We ran GLLB-SC on rhombohedral SnGe4SiN8 (space group R3m) and found that its mean electron effective mass is 0.21 electron masses. When WMo3O12 (space group Pm) is calculated with DFT (PBE), the mean electron effective mass is 0.87 electron masses.